Computed values

Calculations on Ba$_{5}$Sb$_{2}$OS [P4/mmm] with PBEsol+D3(BJ) yield a formation energy of -1.81 eV/atom.